With DFT-r2SCAN, we obtain for a neutral carbon-site vacancy (VC) (next to 6 Hf) in trigonal ZrHfCS (space group P3̄m1, trigonal) (32 atoms per supercell) a D(E) averaged from about 0.4 eV below to about 0.4 eV above EF of 0.318 states/eV per atom.

With PET-MAD-S 1.6+D3(BJ) (machine-learned potential), we obtain for monoclinic MgBrAt (space group C2/m, monoclinic) a volume of 32 Å³/atom.